At the RPBE on rescaled r²SCAN geometries level, an unsupported nanowire of diameter 0.97 nm with its axis along [2$\bar{1}$$\bar{1}$0], made of Si$_2$V in P6$_2$22 (27-atom V$_9$Si$_{18}$ repeat unit) (remark: partly reconstructed from the ideal cut) shows a maximum atomic magnetic moment of 1.31 Bohr magnetons, a min. on-site moment μ$_{min}$ (negative if antiparallel to μ$_{max}$) of -0.07 Bohr magnetons and a summed site magnetic moments Σm_i per 27-atom cell of 3.28 Bohr magnetons. According to RPBE on r²SCAN geometries, Fe migration by the vacancy mechanism in NbB2 in P6/mmm (on Nb's site, paired with a vacancy of Nb) (remark: the same calculation in r2SCAN missed its lab check; an upper bound) has an E$_a$ for diffusion at constant c$_v$ of 4.56 eV. According to PBEsol ΔSCF on r²SCAN+rVV10 geometries, an O atom (in C5HF6O2; bonded to C, and to Mg of the surface; accepting an H bond from O; one of 2 alike) of reacted hexafluoroacetylacetone (enol) (split into C5HF6O2 (on Mg) and H (on O)) on clean (100)-oriented MgO surface (adsorbed at an areal density of 0.71/nm²) (remark: its lab check passed, but had no case like this; other products may be lower; less sure, as electrons probably drifted into a level that the hole pulls down) has an E$_B$(O 1s) (adsorbate-free surface E$_{vac}$ = 0, calibrated to one experimental line) of 536.42 eV and a ΔE$_B$(O 1s) relative to the substrate line of 2.38 eV. At the RPBE//rev-vdW-DF2 level, the SiH$_2$N(CH$_3$)$_2$–H bond-breaking step SiH$_3$N(CH$_3$)$_2$* → SiH$_2$N(CH$_3$)$_2$* + H* on Si-terminated CoSi$_2$(111) with 0.7 iPr-dad nm⁻² preadsorbed (1.49 nm² cell, iPr-dad: 1,4-diisopropyl-1,4-diazabutadiene) (remark: any barrier to entering the layer is left out; the saddle is mainly another motion than the bond's breaking) shows an apparent activation energy relative to the gas-phase reactant of 0.75 eV. At the harmonic transition-state theory on r²SCAN+rVV10//rev-vdW-DF2 level, the reaction RhCl(CO)2* → RhCl(CO)* + CO* on Si-terminated MnP-type RhSi(011) (axes b < a < c) precovered with 20.2 Rh per nm² (slab cell with a surface area of 1.58 nm²) (remark: the same calculation in rev-vdW-DF2 missed its lab check on clean surfaces' barriers; the surface itself rearranges; may be too fast, as any rise to the separated fragments isn't counted) shows a log10 of the reactive sticking probability at 300 °C of 0.0. At the binary-encounter-Bethe (BEB) theory on G0W0 levels//ωB97X-D3(BJ) level, gaseous WCl5(OH) (name: pentachloro(hydroxo)tungsten) (remark: not checked against measurements) shows a 100 eV total electron ionisation (EI) cross-section of 23.0 Å², a 200 eV total electron ionisation (EI) cross-section of 18.0 Å², a 500 eV total electron ionisation (EI) cross-section of 10.4 Å² and a 1000 eV total electron ionisation (EI) cross-section of 6.28 Å². According to r²SCAN+rVV10, the reaction Si-O + NH3 → Si-NH2 + H-O of one molecule with one Si-O bond in low-density amorphous SiO$_2$ (for one representative 1.61 Å Si–O bond, attacked Si coordinated by 4 O, leaving O by 2 Si, Si–O–Si angle 146°) (remark: the glass is a bond-switching model; rough, as the saddle's unstable mode wasn't resolved) has a ZPE correction to the TS energy (relative to the gas-phase molecule and the empty glass) of 0.04 eV. At the transition-state theory on HSE06-D3(BJ)//r²SCAN+rVV10 with a CCSD(T) cluster correction level, the reaction Si-H* + Al(OMe)3 → Si-Al(OMe)2* + MeOH (ligand exchange on a hydrogen-ended surface) on hydrogen-passivated Si(100)-2×1 surface with one H bonded to each dimer Si atom (A$_{cell}$ = 1.18 nm²) (remark: not checked against measurements; the products lie above the transition state) shows a log10 of the first-order rate constant in s⁻¹ for barrier crossing from the adsorbed state at 100 °C of -1.6, a log10 of the first-order rate constant in s⁻¹ for barrier crossing from the adsorbed state at 200 °C of 1.5, a log10 of the first-order rate constant in s⁻¹ for barrier crossing from the adsorbed state at 300 °C of 3.5 and a log10 of the first-order rate constant in s⁻¹ for barrier crossing from the adsorbed state at 400 °C of 5.0. At the rev-vdW-DF2//r²SCAN+rVV10 level, the etch step (*N)(*O)2Si(NH2) + HF(g) → (*O)2SiF(NH2) + *NH (HF breaking the Si-N back bond, with a neighbouring group of the surface as the proton's relay) on amorphous Si$_2$N$_2$O with 1.7 × 10¹⁴ NH$_2$/cm², 3.4 × 10¹⁴ OH/cm² and 3.4 × 10¹⁴ NH/cm² (fourfold-coordinated Si, initially 1.63/1.64 Å from its O neighbors and 1.71/1.72 Å from its N neighbors, 1.72 Å bond dissociates, 1.18 nm² simulation cell) (remark: not checked against measurements; its edge-sharing tetrahedra may be unusually reactive; one patch of a glass that a learned potential made; one site of one small amorphous model; the surface is metastable, as it has a lower form) shows an energy of reaction (infinitely separated reactants to product) of -0.44 eV. According to LDA on r²SCAN+rVV10 geometries, a shorted capacitor of polar (Pca21) Hf0.5Zr0.5O2 (111) between Pt(111) electrodes (6 cation planes thick, ordered alloy, fcc Pt strained to fit the film, abrupt single-domain model, polarization counted from cubic fluorite, with Ta in place of all the outermost cations and 1/2 O added for each outermost cation at its top interface, polarized toward the top interface) (remark: the same calculation in HSE06 missed its lab check; an electrode reconstructed) has an electron SBH at the interface on the tail side of the polarization vector of 1.93 eV, a Schottky barrier for electrons Φ$_{Bn}$ (P toward the contact) of 1.73 eV, a Φ$_p$ (P pointing away from the interface) of 2.03 eV and a Φ$_p$ (P pointing toward the interface) of 2.24 eV. At the r²SCAN+rVV10 level, the band of the torsion of CH3 bonded to three Ru (one mode per cell) at the reacting site after the step AlMe2(OiPr) → AlMe(OiPr)* + Me* on bare Ru(0001) (1.0 nm² cell) (remark: such values missed their lab check in r2SCAN+rVV10; the product may have lower forms) shows a harmonic wavenumber of 482 cm-1 and a harmonic frequency of the deuterated isotopologue (D replacing H) of 343 cm-1. At the HISS level, interstitial F in a-InGaZnO$_4$ at a reduced density of 4.75 g/cm³ (site where it relaxes to a fluoride ion in charge state -1, F coordinated to two In atoms at 2.10 and 2.23 Å, E$_F$ at the CBM, relative to ½F$_2$) (remark: a learned potential made the glass; not checked against measurements; one site in one model; includes a lasting rearrangement of the glass) shows a formation energy in charge state -1 of -4.44 eV.